Simulation summary

Calculations on CH3OH(ads) → CH3O(ads) + H(ads) on Mo(110) at a CO precoverage of 7.1 nm⁻² (lateral cell area: 1.12 nm²) with RPBE//rev-vdW-DF2 (remark: the barrier may be too high, as the path starts above the reactants' lowest state) yield an activation barrier relative to the adsorbed reactant of 0.52 eV, an activation energy of the reverse reaction from the separately adsorbed products of 1.35 eV and a transition-state energy relative to that on the clean surface, both referenced to the gas phase of 0.04 eV.

With r2SCAN+rVV10//rev-vdW-DF2, we obtain for bond cleavage in adsorbed CH3CHC yielding CH2CHC* + H* on the Mo/Si termination of tetragonal MoSi2(110) (remark: the same calculation in rev-vdW-DF2 missed its lab check) an activation barrier relative to the adsorbed reactant of 0.67 eV.

Calculations on the reaction Ni(Me-amd)2* → Ni(Me-amd)* + Me-amd* on Ni/Si-terminated NiSi(111) precovered with 5.2 Cl per nm² (1.54 nm² cell, Me-amd: N,N'-dimethylacetamidinate) with r2SCAN+rVV10//rev-vdW-DF2 (remark: the same calculation in rev-vdW-DF2 missed its lab check on clean surfaces' barriers; the layer rearranges into a higher form than its reference, and a lower one may exist; the saddle has no imaginary mode on a rigid slab; the surface itself rearranges; the search may have missed a lower arrangement of the layer) yield an activation barrier relative to the adsorbed reactant of 0.15 eV.

With RPBE//rev-vdW-DF2, we obtain for CNH(ads) → CN(ads) + H(ads) on Si-terminated IrSi(011), axes b < a < c, at an Si precoverage of 15.3 nm⁻² (lateral cell area: 1.57 nm²) (remark: the surface itself rearranges; an adsorbed state may be short-lived; the barrier may be far too high, as the path may not begin at the reactant's lowest pose; the layer is metastable) an activation barrier relative to the adsorbed reactant of 0.73 eV.